Task: estimate the HSE06 hybrid DFT result for Ag2InGaSeTe3 in P1, No. 1 (P1 order with 50% unlike pairs) (remark: doubtful: it includes the strain energy of another functional's geometry).
Answer: relative energy vs. the P1 ordering with 67% heteroatomic pairs 43.94 meV/atom

Q: What does DFT-LDA give for MgIn2SeSTe2 in Pc, No. 7 (remark: doubtful: it includes the strain energy of another functional's geometry)?
A: The relative energy vs. the P1 ordering with 67% heteroatomic pairs is 10.93 meV/atom.